DFT results

[RPBE on r²SCAN geometries] clean Mo(110) surface after addition of 7.2 Cl/nm², recoil ejection of MoCl from the surface, outward kick normal to the surface on all of MoCl including shared ligands, 10 Mo-Mo, 1 Mo-Cl, 2 Cl-Mo bonds to the surface, Mo 1.90 Å below the highest atom, A = 0.84 nm², T = 0 K (remark: the same calculation in r2SCAN missed its lab check on differences between elements' cohesive energies): frozen-atom removal energy (to take neutral MoCl far away with every atom frozen) = 7.27 eV